When adsorbed CH2NC on ε-TaN(10-11) (N termination) is calculated with rev-vdW-DF2 (remark: this method missed its lab check), the formation energy (gas-phase references: CH4, NH3, H2) is 1.73 eV.
We ran RPBE on rescaled rev-vdW-DF2 geometries on S substituting for one Al atom in the top layer of Al/Sc-terminated Al3Sc(111) (remark: the same calculation in rev-vdW-DF2 missed its lab check on pure metals; metastable, as the impurity lies lower away from the site) and found that its E_sub (S from H2S(g) − H2(g), Al to Al(s)) is -0.61 eV and its E_segr from a like site at 4.9 Å depth to this site (negative if exothermic) is -1.26 eV.
We ran r2SCAN+rVV10 on the band of the rock of GeH3 bonded to Si (mixed with the motion of the slab's own bonds; 2 modes per cell) at the reacting site after the step GeH4(g) → GeH3* + H* (at the two atoms of one dimer (bare Si and bare Si)) on clean Si0.5Ge0.5(001)-2×1 (lateral cell size 2.5 nm²) (remark: the product may have lower forms) and found that its harmonic wave number of the lowest-energy mode in the band is 466 cm^-1 and its harmonic wave number of the uppermost mode in the band is 477 cm^-1.
We ran r2SCAN with a full core hole on an O atom (of a hydroxyl; neighbours Zn at 1.96 Å (which has 4 O), In at 2.20 Å (6 O), In at 2.63 Å (6 O); H at 0.997 Å; 1.0 Å from the defect) at interstitial H (charge +1; as a hydroxyl; nearest metals Zn at 2.4 Å, In at 2.5 Å, In at 2.8 Å, In at 3.0 Å and In at 3.1 Å) in a-In–Ga–Zn–O with cation ratio In:Ga:Zn = 5:1:3 (1 eV smearing, energy calibration from the experimental ZnO peak position) (remark: such values missed their lab check; a learned potential made the glass) and found that its O K-edge onset energy (σ = 0.25 Mb) is 533.24 eV, its centroid energy of the O K-edge absorption spectrum between 528 and 548 eV is 539.33 eV and its position of the only O K-edge absorption peak is 538.7 eV.
We ran r2SCAN+rVV10 on I41/amd TiO2 (anatase) as a freestanding (100) slab 8 cation layers thick (2×1 lateral supercell (A = 72 Å²), top and bottom surfaces each carrying 4 HCl) (remark: not checked against measurements) and found that its separation of cation layers 1 and 2 (layer 1 outermost, mean of the two faces) is 1.995 Å, its separation of cation layers 2 and 3 (layer 1 outermost, mean of the two faces) is 1.818 Å, its separation of cation layers 3 and 4 (layer 1 outermost, mean of the two faces) is 1.943 Å and its separation of cation layers 4 and 5 (layer 1 outermost, mean of the two faces) is 1.845 Å.
We ran r2SCAN+rVV10//rev-vdW-DF2 on the step from cyclo[C(CH2)CHCHCHCH]* and O* (initial state) to cyclo[C(CH)CHCHCHCH]* and OH* (final state) on the Ru(0001) facet (remark: the same calculation in rev-vdW-DF2 missed its lab check) and found that its activation energy relative to the separately adsorbed reactants is 1.82 eV.
We ran r2SCAN+SOC + Boltzmann transport with a constant mean free path on Nb5Si3 [I4/mcm] (r2SCAN structure) (remark: the same calculation in r2SCAN missed its lab check) and found that its 295 K Hall concentration (unsigned, from the mean Hall coefficient) is 1.23 ×10²² cm⁻³ and its ratio of Hall mobility to mean free path (in nm) at 295 K is 2.80 cm²/(V s).
When a surface Mo atom (bonded to 10 Mo, and to Cl and Si of the adsorbate; 0.1 Å above the adsorbate-free surface's top heavy atom) beside the adsorbed product of the step SiCl4 → SiCl3* + Cl* on clean Mo(110) (0.89 nm⁻² coverage) is calculated with r2SCAN ΔSCF on r2SCAN+rVV10 geometries (remark: its lab check passed, but had no case like this; the product may have lower forms), the Mo 3d5/2 binding energy (referenced to the Fermi level, calibrated to one measured line) is 227.85 eV, the molybdenum 3d5/2 core-electron binding energy shift (ΔCEBE) from the same level in the substrate is -0.05 eV, the initial-state component of the Mo 3d5/2 binding energy shift with respect to the substrate line is 0.11 eV and the final-state contribution to the Mo 3d5/2 core-level shift relative to the substrate peak is -0.16 eV.
We ran rev-vdW-DF2//r2SCAN+rVV10 on the reaction aniline → NHPh* + H* (by N-H scission, opening one of the surface's Si-N bonds) on β-Si3N4(0001) terminated with 6.0 Cl/nm² and 6.0 NH/nm² (lateral cell area: 1.50 nm²) (remark: r2SCAN+rVV10 missed its lab check on barriers; a higher saddle may lie on the way) and found that its surface reaction barrier starting from the adsorbed state is 2.72 eV and its energy of the transition state with respect to the separated reactants is 2.35 eV.
We ran ωB97X-D3(BJ) on gaseous SiS⁺ (doublet, cation of: silicon monosulfide) and found that its R_Si–S is 2.056 Å.
When the decomposition SiICH3* → SiCH3* + I* over Si-terminated PtSi(011), indexed with b < a < c is calculated with optB88-vdW//rev-vdW-DF2 (remark: the same calculation in rev-vdW-DF2 missed its lab check), the forward barrier Ea,fwd, referenced to the adsorbed reactant is 0.10 eV.
We ran ωB97M-V//ωB97X-D3(BJ) on the H⁻ + GaF⁺ ion-pair channel of gas-phase GaHF under electron impact (remark: not checked against measurements) and found that its thermochemical onset at 0 K is 10.64 eV.